First-principles data

rhombohedral ZnCo4V3 [R-3m, no. 166], at the lattice parameters of Ti3Co4Zn / MACE-MPA-0 (machine-learned potential) / lowest optical phonon at the zone centre (negative if imaginary): 75.39 cm⁻¹
tetragonal TlCaN [P4/nmm, no. 129] / r²SCAN / bulk modulus: 64 GPa
trigonal K4Se3S [P3m1, no. 156] / PBE0 / calculated smallest direct gap: 2.781 eV / shear modulus (Hill average): 9.19 GPa / Young's modulus (Hill average): 23.00 GPa / elastic constant C11: 34.00 GPa / elastic constant C12: 16.16 GPa / elastic constant C13: 6.95 GPa
monoclinic LaAcK2Se4 [P2/m, no. 10] / HSE / calculated band gap: 3.18 eV